Simulation summary

Task: estimate the r²SCAN result for a regular Hf-O bond near the interface of HfO2/nitrided SiO2 on Si(001) (1.1 Å into the amorphous SiO2 from interface 2, the first interface of SiO2 with HfO2, total charge 0, reaction: Hf-O + HF → Hf-F + H-O) (remark: one path at one site in one model; may include a change elsewhere in the stack; no saddle lies above both ends; not checked against measurements).
Answer: energy of the transition state relative to the neutral site alone and HF in the gas 1.31 eV

Q: What does RPBE give for O vacancy near the amorphous Al2O3/amorphous SiO2 interface (6.1 Å into the amorphous SiO2 from interface 1, total charge 0, reaction: among the atoms of Si-Si + HF, a step that breaks F-H and forms Si-H and Si-F) (remark: one path at one site in one model; a more direct path may be much lower; may include a change elsewhere in the stack; not checked against measurements)?
A: The energy of the transition state relative to the neutral site alone and HF in the gas is 0.41 eV.

Q: What does r²SCAN+rVV10 give for an O vacancy near the SiO2/GaN interface, polar faces of GaN (1.1 Å into the amorphous SiO2 from interface 2, the N face, (000-1), of GaN against SiO2, total charge 0, reaction: Si-Si + HF → Si-F + H-Si) (remark: one path at one site in one model; more than one step, with one saddle converged; not checked against measurements)?
A: The energy of the transition state relative to the neutral site alone and HF in the gas is 1.24 eV.